Simulation summary

| Crystal | Space group | Case | Functional | Remark | Result |
|---|---|---|---|---|---|
| hexagonal Co | P63/mmc | tensile loading in the [2-1-10] direction, uniaxial stress state | RPBE | - | tensile stress (true) at 1% extension 2.27 GPa; tensile stress (true) at 2.5% extension 5.08 GPa; tensile stress (true) at 5% extension 8.24 GPa; tensile stress (true) at 6.2% extension 8.88 GPa; tensile stress (true) at 7% extension 8.93 GPa; tensile stress (true) at 7.5% extension 8.92 GPa |
| AlN | P63mc | ordered alloy formed by replacing 1 out of every 8 Al atoms with Sn, wurtzite-type Al7SnN8, charge-neutral Cm cell, uniaxial tensile stress along [0001] | RPBE | may be of another magnetic state; the cell distorts with no load, and only one orientation of that was followed | tensile stress (true) at 1% extension 2.68 GPa; tensile stress (true) at 2.5% extension 6.76 GPa; tensile stress (true) at 5% extension 13.4 GPa; tensile stress (true) at 7.5% extension 19.3 GPa; tensile stress (true) at 8.8% extension 21.7 GPa; tensile stress (true) at 10% extension 23.8 GPa |
| cubic ZrN | Fm-3m | strained along the (111) plane normal, no lateral cell relaxation | r2SCAN | past the first instability in r2SCAN | tensile stress (true) at 36% extension 81.8 GPa; tensile stress (true) at 39% extension 84.0 GPa; tensile stress (true) at 42% extension 85.7 GPa; tensile stress (true) at 45% extension 86.4 GPa; tensile stress (true) at 48% extension 86.0 GPa; tensile stress (true) at 51% extension 84.6 GPa |
| cubic V | Im-3m | tensile loading in the [100] direction, uniaxial stress state | r2SCAN | - | tensile stress (true) at 1% extension 1.64 GPa; tensile stress (true) at 2.5% extension 4.03 GPa; tensile stress (true) at 5% extension 7.77 GPa |
| Si | Fd-3m | ordered alloy formed by replacing 1 out of every 16 Si atoms with S, charge-neutral Si15S cell with R3m symmetry, under [111] uniaxial tensile stress, remaining stresses zero | PBEsol | the cell distorts with no load, and only one orientation of that was followed; a metastable form, as the cell has a lower one with no load | tensile stress (true) at 1% extension 1.38 GPa; tensile stress (true) at 2.5% extension 3.39 GPa; tensile stress (true) at 5% extension 6.57 GPa; tensile stress (true) at 7.5% extension 9.45 GPa |
| cubic CuI | F-43m | tensile loading in the [111] direction, uniaxial stress state | PBEsol | - | tensile stress (true) at 15% extension 8.40 GPa; tensile stress (true) at 15.6% extension 8.49 GPa; tensile stress (true) at 16.2% extension 8.38 GPa; tensile stress (true) at 16.6% extension 2.84 GPa; tensile stress (true) at 16.9% extension 2.61 GPa; tensile stress (true) at 17.5% extension 2.23 GPa |
| orthorhombic Mo2C | Pbcn | uniaxial tension along [010] in the ζ-Fe2N-type cell (a < c < b), remaining stress components fully relaxed | PBEsol | past the first instability in r2SCAN | tensile stress (true) at 12.5% extension 34.0 GPa; tensile stress (true) at 15% extension 36.2 GPa; tensile stress (true) at 17.5% extension 36.7 GPa; tensile stress (true) at 20% extension 36.4 GPa; tensile stress (true) at 22.5% extension 36.6 GPa; tensile stress (true) at 25% extension 36.8 GPa |
| cubic W | Pm-3n | A15 structure, uniaxial tension along [110], all other stress components relaxed | r2SCAN | - | tensile stress (true) at 15% extension 33.7 GPa |
| TiN | Fm-3m | ordered alloy formed by replacing 1 out of every 8 Ti atoms with Mo, neutral Ti7MoN8 cell of symmetry Fm-3m, in tension along [100], other stresses relaxed | RPBE | - | tensile stress (true) at 1% extension 4.83 GPa; tensile stress (true) at 2.5% extension 11.0 GPa; tensile stress (true) at 5% extension 19.0 GPa; tensile stress (true) at 7.5% extension 24.2 GPa; tensile stress (true) at 10% extension 27.1 GPa; tensile stress (true) at 12.5% extension 28.2 GPa |
| Ru | P63/mmc | ordered alloy with Cr on 1 of 16 Ru sites, neutral Ru15Cr cell of symmetry P-6m2, in tension along [0001], other stresses relaxed | RPBE | - | tensile stress (true) at 12.5% extension 35.2 GPa; tensile stress (true) at 13.8% extension 34.4 GPa; tensile stress (true) at 15% extension 33.6 GPa |
| trigonal Si3N4 | P31c | α-Si3N4 prototype, [0001] tension, other five stress components relaxed | RPBE | - | tensile stress (true) at 25.6% extension 53.0 GPa; tensile stress (true) at 26.2% extension 52.7 GPa; tensile stress (true) at 26.9% extension 51.8 GPa; tensile stress (true) at 27.5% extension 51.1 GPa |
| hexagonal Pd2Si | P-62m | Fe2P prototype, [0001] tensile loading, all other stresses zero | RPBE | - | tensile stress (true) at 1% extension 0.60 GPa; tensile stress (true) at 2.5% extension 1.57 GPa; tensile stress (true) at 5% extension 3.25 GPa; tensile stress (true) at 7.5% extension 4.88 GPa; tensile stress (true) at 10% extension 6.93 GPa |
| Zr | P63/mmc | in tension along [2-1-10], other stresses relaxed | RPBE | - | tensile stress (true) at 6.2% extension 2.97 GPa; tensile stress (true) at 7.5% extension 2.64 GPa |
| Ge | Fd-3m | ordered alloy formed by replacing 1 out of every 16 Ge atoms with As, charge-neutral Ge15As cell with F-43m symmetry, under [111] uniaxial tensile stress, remaining stresses zero | PBEsol | - | tensile stress (true) at 1% extension 0.85 GPa; tensile stress (true) at 2.5% extension 2.38 GPa; tensile stress (true) at 5% extension 4.82 GPa; tensile stress (true) at 7.5% extension 7.04 GPa; tensile stress (true) at 10% extension 8.97 GPa; tensile stress (true) at 12.5% extension 10.5 GPa |
| cubic CoSi | P213 | B20 structure, [111] uniaxial tensile loading, lateral stresses relaxed to zero | PBEsol | - | tensile stress (true) at 15% extension 29.1 GPa; tensile stress (true) at 17.5% extension 30.9 GPa; tensile stress (true) at 20% extension 32.0 GPa; tensile stress (true) at 22.5% extension 32.7 GPa; tensile stress (true) at 25% extension 32.8 GPa; tensile stress (true) at 27.5% extension 32.8 GPa |
| tetragonal TaAl3 | I4/mmm | tI8 D0₂₂, stretched along [111] under uniaxial stress | RPBE | past the first instability in r2SCAN | tensile stress (true) at 30% extension 18.6 GPa |
| cubic AlAs | F-43m | uniaxial tension along [111] superimposed on a constant hydrostatic tensile stress of 2 GPa, other stress components relaxed, stress and strain relative to the hydrostatic state | r2SCAN | - | tensile stress (true) at 15% extension 12.8 GPa; tensile stress (true) at 17.5% extension 12.5 GPa |
| TiAl | P4/mmm | L10 structure, in tension along [110], other stresses relaxed | RPBE | past the first instability in r2SCAN | tensile stress (true) at 7.5% extension 7.69 GPa; tensile stress (true) at 10% extension 8.88 GPa; tensile stress (true) at 12.5% extension 9.59 GPa; tensile stress (true) at 13.8% extension 9.68 GPa; tensile stress (true) at 15% extension 9.59 GPa; tensile stress (true) at 15.6% extension 9.44 GPa |
| cubic SiC | F-43m | uniaxial tension along [100] superimposed on a constant hydrostatic tensile stress of 2 GPa, other stress components relaxed, stress and strain relative to the hydrostatic state | PBEsol | - | tensile stress (true) at 15% extension 52.1 GPa; tensile stress (true) at 17.5% extension 60.1 GPa; tensile stress (true) at 20% extension 67.5 GPa; tensile stress (true) at 22.5% extension 74.1 GPa; tensile stress (true) at 25% extension 79.8 GPa; tensile stress (true) at 27.5% extension 84.5 GPa |
| cubic AlP | F-43m | tensile loading in the [111] direction, uniaxial stress state | RPBE | - | tensile stress (true) at 1% extension 1.43 GPa; tensile stress (true) at 2.5% extension 3.54 GPa; tensile stress (true) at 5% extension 6.87 GPa; tensile stress (true) at 7.5% extension 9.86 GPa; tensile stress (true) at 10% extension 12.4 GPa; tensile stress (true) at 12.5% extension 14.2 GPa |
| hexagonal CdSe | P63mc | wurtzite-type, stretched along [10-10] with transverse and shear stresses relaxed to zero | r2SCAN | - | tensile stress (true) at 1% extension 0.43 GPa; tensile stress (true) at 2.5% extension 1.10 GPa; tensile stress (true) at 5% extension 2.25 GPa; tensile stress (true) at 7.5% extension 3.43 GPa; tensile stress (true) at 10% extension 4.59 GPa; tensile stress (true) at 12.5% extension 5.66 GPa |
| cubic Ni3Al | Pm-3m | L1_2 phase, under uniaxial tensile stress along [110] | PBEsol | - | tensile stress (true) at 1% extension 2.48 GPa; tensile stress (true) at 2.5% extension 5.52 GPa; tensile stress (true) at 5% extension 8.76 GPa; tensile stress (true) at 6.2% extension 9.52 GPa; tensile stress (true) at 7.5% extension 9.82 GPa; tensile stress (true) at 10% extension 9.45 GPa |
| hexagonal HfB2 | P6/mmm | AlB2 prototype, [0001] tensile loading, all other stresses zero | RPBE | - | tensile stress (true) at 15% extension 40.7 GPa; tensile stress (true) at 17.5% extension 44.4 GPa; tensile stress (true) at 20% extension 47.2 GPa; tensile stress (true) at 22.5% extension 49.6 GPa; tensile stress (true) at 25% extension 51.4 GPa; tensile stress (true) at 27.5% extension 52.5 GPa |
| Mo | Im-3m | ordered alloy formed by replacing 1 out of every 16 Mo atoms with Bi, neutral Mo15Bi supercell, space group Pm-3m, uniaxial tension along [100], transverse stresses relaxed | r2SCAN | - | tensile stress (true) at 1% extension 2.98 GPa; tensile stress (true) at 2.5% extension 7.11 GPa; tensile stress (true) at 5% extension 13.1 GPa; tensile stress (true) at 7.5% extension 17.7 GPa; tensile stress (true) at 10% extension 20.8 GPa; tensile stress (true) at 12.5% extension 22.1 GPa |
| GaAs | F-43m | ordered alloy formed by replacing 1 out of every 8 As atoms with Sb, charge-neutral Ga8As7Sb cell with F-43m symmetry, under [111] uniaxial tensile stress, remaining stresses zero | PBEsol | - | tensile stress (true) at 15% extension 11.9 GPa; tensile stress (true) at 17.5% extension 11.8 GPa; tensile stress (true) at 20% extension 9.53 GPa |
| cubic RhAl | Pm-3m | tensile loading in the [110] direction, uniaxial stress state | PBEsol | past the first instability in r2SCAN | tensile stress (true) at 25% extension 33.8 GPa; tensile stress (true) at 27.5% extension 33.5 GPa; tensile stress (true) at 30% extension 32.9 GPa |
| Mo3Al | Pm-3n | Cr3Si-type structure, in tension along [100], other stresses relaxed | RPBE | - | tensile stress (true) at 1% extension 3.47 GPa; tensile stress (true) at 2.5% extension 8.26 GPa; tensile stress (true) at 5% extension 15.3 GPa; tensile stress (true) at 7.5% extension 21.1 GPa; tensile stress (true) at 10% extension 25.9 GPa; tensile stress (true) at 12.5% extension 29.7 GPa |
| orthorhombic Ni2Si | Pnma | Co2Si prototype, b < a < c setting, [100] tensile loading, other stresses relaxed to zero | r2SCAN | - | tensile stress (true) at 6.6% extension 4.74 GPa; tensile stress (true) at 6.9% extension 4.68 GPa; tensile stress (true) at 7.2% extension 4.57 GPa; tensile stress (true) at 7.5% extension 4.46 GPa; tensile stress (true) at 10% extension 3.57 GPa |
| cubic MgAl2O4 | Fd-3m | spinel lattice, stretched along [111], with transverse and shear stresses relaxed | PBEsol | - | tensile stress (true) at 1% extension 3.43 GPa; tensile stress (true) at 2.5% extension 8.48 GPa; tensile stress (true) at 5% extension 16.6 GPa; tensile stress (true) at 7.5% extension 24.3 GPa; tensile stress (true) at 10% extension 31.4 GPa; tensile stress (true) at 12.5% extension 37.3 GPa |
| hexagonal ZnO | P63mc | wurtzite-type, stretched along [10-11] with transverse and shear stresses relaxed to zero | r2SCAN | - | tensile stress (true) at 15% extension 18.8 GPa; tensile stress (true) at 17.5% extension 21.4 GPa; tensile stress (true) at 18.8% extension 22.1 GPa; tensile stress (true) at 20% extension 22.6 GPa; tensile stress (true) at 20.6% extension 22.3 GPa |
| Pd | Fm-3m | in tension along [111], other stresses relaxed | r2SCAN | a lower, probably false magnetic state was set aside; past the first instability in r2SCAN | tensile stress (true) at 10% extension 14.3 GPa; tensile stress (true) at 12.5% extension 16.9 GPa; tensile stress (true) at 15% extension 18.9 GPa; tensile stress (true) at 17.5% extension 20.4 GPa; tensile stress (true) at 18.8% extension 21.0 GPa; tensile stress (true) at 20% extension 21.5 GPa |
| InP | F-43m | ordered alloy with As on 1 of 8 P sites, neutral In8P7As cell of symmetry F-43m, in tension along [111], other stresses relaxed | r2SCAN | - | tensile stress (true) at 15% extension 12.1 GPa; tensile stress (true) at 16.4% extension 12.2 GPa; tensile stress (true) at 17.5% extension 12.2 GPa; tensile stress (true) at 18.8% extension 11.8 GPa; tensile stress (true) at 20% extension 11.1 GPa |